r2SCAN+rVV10 on rescaled rev-vdW-DF2 geometries predicts that a layer of atomic H on the stepped Mo(321) surface (14.4 H atoms/nm²) (remark: the same calculation in rev-vdW-DF2 missed its lab check on pure metals) has a mean adsorption energy per H atom (H taken from gaseous ½ H2, negative if exothermic) of -0.75 eV.
BEEF-vdW on rescaled rev-vdW-DF2 geometries predicts that a layer of atomic H on the Si-terminated NiSi2(111) surface (9.8 × 10¹⁴ H atoms/cm²) (remark: the same calculation in rev-vdW-DF2 missed its lab check on pure metals) has a mean adsorption energy per H atom (H taken from gaseous ½ H2, negative if exothermic) of -0.12 eV.
RPBE on rescaled rev-vdW-DF2 geometries gives a layer of atomic H on the Al/Ni-terminated NiAl(110) surface (10.0 × 10¹⁴ H atoms/cm²) (remark: the same calculation in rev-vdW-DF2 missed its lab check on pure metals) a mean adsorption energy per H atom (H taken from gaseous ½ H2, negative if exothermic) of -0.12 eV.
BEEF-vdW on rescaled rev-vdW-DF2 geometries gives a layer of atomic H on the Si-terminated CoSi2(111) surface (10.1 × 10¹⁴ H atoms/cm²) (remark: the same calculation in rev-vdW-DF2 missed its lab check on pure metals; the thin clean slab is slightly more stable with its upper planes slid) a mean adsorption energy per H atom (H taken from gaseous ½ H2, negative if exothermic) of -0.15 eV.
rev-vdW-DF2 predicts that a layer of atomic H on the Ru/Si-terminated CsCl-type RuSi(110) surface (9.6 × 10¹⁴ H atoms/cm²) (remark: this method missed its lab check on pure metals) has a mean adsorption energy per H atom (H taken from gaseous ½ H2, negative if exothermic) of -0.19 eV.